DFT results

Compound, Space group, System, Theory, Remark, Result
splitting of surface-bound CoCl into adsorbed cobalt and chlorine atoms on Si-terminated CoSi2(111), -, -, rev-vdW-DF2, -, transition-state Co–Cl bond length for the bond being broken 2.71 Å; magnitude of the imaginary frequency at the transition state in the rigid-slab approximation 120 cm-1; net Bader charge of the adsorbate at the transition state -0.65 e; ZPE correction to the forward barrier -0.01 eV
clean Mo(110), -, "trimethylgallium adsorbed on a full inhibitor layer of butanethiol (bound by BuSH → C4H9S* + ½ H2; 5.9 per nm²), surface cell area 1.54 nm², p = 10 Pa", transition-state theory on rev-vdW-DF2//r2SCAN+rVV10, not checked against measurements; with estimated vibrations, "log₁₀ of the equilibrium fractional surface coverage of the undissociated molecule at 250 °C, reactions excluded -9.5"
TiN, Fm-3m, "in uniaxial strain normal to (111), lateral lattice held", RPBE, past the first instability in r2SCAN, "σ_true (tension, ε = 15%) 53.8 GPa; σ_true (tension, ε = 18%) 61.0 GPa; σ_true (tension, ε = 21%) 67.2 GPa; σ_true (tension, ε = 24%) 72.6 GPa; σ_true (tension, ε = 27%) 77.2 GPa; σ_true (tension, ε = 30%) 81.0 GPa"
single B_Al defect 5.3 Å beneath the Al-terminated Al3Ta(110) surface, -, -, RPBE on rescaled rev-vdW-DF2 geometries, the same calculation in rev-vdW-DF2 missed its lab check on pure metals, E_form(B_Al) with respect to BH3(g) − 3/2 H2(g) and solid Al 1.43 eV
Ni2Si, Pnma, "one F atom captured by the Ni monovacancy, most favorable of the nonequivalent Ni sites, F in 1-fold Si coordination, counting the cost of creating the vacancy, chemical potentials of F from gaseous F2 and of Ni from its elemental phase", RPBE on rescaled r2SCAN geometries, not checked against measurements, energy of solution ΔE_sol (ZPE not included) 0.53 eV; heat of solution with the ZPE correction calculated in r2SCAN 0.56 eV
clean Cu(111), -, "reaction [C4H9O3P]H* + Hf(NEtMe)4 → [C4H9O3P]Hf(NEtMe)3* + HNEtMe (Hf(NEtMe)4 = tetrakis(ethylmethylamido)hafnium) at a full inhibitor layer of butylphosphonic acid (bound by BuPO3H2 → PC4H10O3* + ½ H2; 5.4 per nm²), less one molecule per cell,, surface cell area 1.48 nm², p = 10 Pa", transition-state theory on optB88-vdW//r2SCAN+rVV10, "not checked against measurements; a chelated product may be lower; a product has no bond to the surface, and might desorb; an unconfirmed saddle; the reference layer relaxed to a lower form; with estimated vibrations", "log kb (base 10, backward reaction, s⁻¹) at 250 °C 1.0"
the third transition state in the aqueous cleavage of the Si-Ge bond of SiH(OH)2-GeH3 (a cluster model of SiGe) by water, -, "3 further explicit waters, in pure water, associative path; at this point: H transfer", B3LYP-D4/C-PCM, -, Si–Ge distance to the leaving group 4.167 Å; unsigned wavenumber of the imaginary mode 517 cm-1
"Hf0.5Zr0.5O2 in the polar orthorhombic Pca2_1 structure with Y replacing 6.25% and Ce replacing 3.12% of the cations, charge-balanced by vacancies on 1.56% of the O sites", -, "fully relaxed, single Zr15Hf14Y2CeO63 SQS", r2SCAN+rVV10, -, average Born effective charge of Y 4.00 e; average Born effective charge of Hf 5.23 e; average Born effective charge of Zr 5.31 e; average Born effective charge of Ce 5.26 e; average Born effective charge of O -2.64 e
adsorbed cyclo[CCH2CHCHCHCHCHCH] on the Si-terminated PtSi(011) surface (axes b < a < c), -, -, RPBE//rev-vdW-DF2, the same calculation in rev-vdW-DF2 missed its lab check, formation energy w.r.t. CH4(g) + H2(g) 10.00 eV
the gas-phase reaction HfCl4 + H2O → HfCl3(OH) + HCl, -, -, transition-state theory on ωB97M(2)//PBE0-D3(BJ), not checked against measurements; the barrier from the reactants' complex may be much higher, log10 k_eff (s⁻¹) per molecule at 100 Pa co-reactant pressure and 200 °C 1.5; log10 k_eff (s⁻¹) per molecule at 100 Pa co-reactant pressure and 300 °C 1.8; log10 k_eff (s⁻¹) per molecule at 100 Pa co-reactant pressure and 400 °C 2.1
anatase TiO2, -, "magnesium-on-titanium substitution, charge -1, spin 1/2, about C2v symmetry, nucleus: Ti with 6 O at 1.84 to 2.07 Å, 2.07 Å from the atom with the most spin, mean of 2 alike", r2SCAN on HSE06 geometries, this charge is never the stable one, CQ(⁴⁷Ti) 16.4 MHz; atomic spin population (Voronoi partitioning) -0.025 electrons
amorphous HfO2 with 6.7 OH per nm², -, "reaction CH3S* + H* → MeSH at a full inhibitor layer of methanethiol (bound by MeSH + OH* → CH3S* + H2O; 3.3 per nm²), 1.19 nm² cell", transition-state theory on optB88-vdW//r2SCAN+rVV10, r2SCAN+rVV10 missed its lab check on layers' densities and losses; one patch of a glass that a learned potential made; with estimated vibrations, "Arrhenius activation energy of the gaseous product's desorption step, 250 °C 1.27 eV; common logarithm of k_des in s⁻¹ for the volatile product at 250 °C 4.7"
methylated amorphous SiO2 with 2.8 × 10¹⁴ Si-CH3/cm² and 1.4 × 10¹⁴ OH/cm² (SiOCH model), -, "reaction CF3COOH → O2CCF3* + H* (opening one of the surface's Si-O bonds), surface cell area 1.45 nm²", HSE06-D3(BJ)//r2SCAN+rVV10, r2SCAN+rVV10 missed its lab check on barriers; one patch of a glass that a learned potential made; the slab may have a lower form, "activation barrier relative to the adsorbed state 1.67 eV; transition-state level, with the zero of energy at the separated reactants 0.87 eV"
ClF3 adsorbed at the bare (-111) face of monoclinic ZrO2, -, "molecular adsorption, coverage 0.75 nm⁻²", r2SCAN+rVV10, "at best metastable, as a reacted form is lower in r2SCAN+rVV10", shortest bond from adsorbate F to surface Zr 2.25 Å; shortest bond from adsorbate Cl to surface O 1.90 Å; largest adsorption-induced change in Cl-F bond length 0.191 Å
amorphous Ga-Zn oxide (Ga:Zn = 1:2), -, "Zn atom (with a share of the trapped electrons; neighbours O at 2.00, 2.02 and 2.07 Å; nearest metal Ga at 2.38 Å; 3.23 Å from the defect) at interstitial H (charge -1; as a hydroxyl; nearest metals Ga at 2.3 Å, Zn at 2.4 Å, Ga at 2.7 Å, Ga at 2.8 Å and Zn at 2.9 Å)", HSE06 on r2SCAN geometries, "such values missed their lab check; a learned potential made the glass; metals trap two of the electrons, and in HSE06 such forms are almost never as stable as charge +1", ⁶⁷Zn quadrupolar coupling constant C_Q -26.7 MHz; EFG tensor asymmetry 0.64
amorphous Al2O3 with 7.2 OH per nm², -, "reaction [C6H5N]H* + AlMe2(OiPr) → [C6H5N]AlMe(OiPr)* + CH4 (AlMe2(OiPr) = isopropoxodimethylaluminium) at a full inhibitor layer of aniline (bound by aniline + OH* → C6H6N* + H2O; 4.5 per nm²), less one molecule per cell,, 1.11 nm² cell", r2SCAN+rVV10, not checked against measurements; one patch of a glass that a learned potential made; the slab has a lower form, "transition-state level, with the zero of energy at the separated reactants -0.05 eV; activation barrier relative to the adsorbed state 0.99 eV; reaction energy from the separated reactants to the adsorbed products -1.33 eV; reaction energy from the separated reactants to the separated products -1.36 eV"